First-principles data

Compound & Case & Functional & Shortest bond length between an C atom of the adsorbate and an Y atom of the surface [angstrom] & Largest adsorption-induced change in Ru-C bond length [angstrom] & Largest C-C bond length change upon adsorption [angstrom] \\
\hline
Ru(EtCp)2 adsorbed on hydroxylated bixbyite Y2O3(111), with 3.1 bridging OH per nm² & molecular adsorbate, areal density 0.52 nm⁻² & r2SCAN+rVV10 & 3.07 & -0.014 & 0.010 \\